Compound; Symmetry; System; Theory; Remark; Result
CCdN2; R-3m; +1% biaxial strain in the (0001) plane, other dimensions held; hybrid DFT (HSE06); -; calculated minimum direct band gap 3.625 eV
Al3As4Ga2N; R3m; -; PET-OMat-S (machine-learned potential); -; lowest q = 0 optical phonon frequency ν_opt (minus sign if imaginary) 44.03 cm-1
Cs3RbLi2P2 (cesium rubidium lithium phosphide); Pm; -; hybrid DFT (HSE06); -; mean bond length between the Li site and its 2 nearest neighbours 2.402 Å
TaRuPt4; F-43m; -; hybrid DFT (HSE06); -; ΔEf -0.1 eV/atom
intermetallic Pt3Cu; I4/mmm; -; DFT-PBEsol; -; average volume per atom 14 Å³/atom
CdZn2O3 (cadmium zinc oxide); P6_3mc; -; DFT-PBEsol; doubtful: the gap is so narrow that the bands may be crossed or inverted; calculated minimum direct band gap 0.079 eV
InAlP2; I-42d; +3% biaxial strain in the (001) plane, other dimensions held; hybrid DFT (HSE06); -; "average nearest-neighbor distance 2.466 Å; smallest first-neighbour distance of indium 2.601 Å; maximum first-shell bond length around indium 2.601 Å"
ZrVAs2 (zirconium vanadium arsenide); P6_3mc; -; TM; not the ground state; net magnetization 0.4 Bohr magnetons per atom
BeCd4Se2Te3; Cm; -; DFT (r2SCAN); -; ΔEf -0.6 eV/atom
Ga7NP6; R3m; -; DFT (r2SCAN); -; ΔEf -0.4 eV/atom
intermetallic PdCuIn2; P4/mmm; -; MS2; -; "density of electronic states g(E) within roughly 0.2 eV on either side of the Fermi level 0.277 states/eV per atom; Fermi velocity averaged over the Fermi surface 9.746 10⁵ m/s"
intermetallic WMo5; Cmmm; -; DFT (r2SCAN); -; "unit-cell edge length a 3.156 Å; lattice constant b 13.39 Å; c 4.457 Å; density 11.71 g/cc; average nearest-neighbor distance 2.731 Å"